Compound  Symmetry  Theory  Remark  Energy of mixing from V2Te3 and Cr2Te3 in the R-3 structure [meV/atom]
VCrTe3  R-3, rhombohedral  DFT-PBEsol  doubtful: it includes the strain energy of another functional's geometry  20.43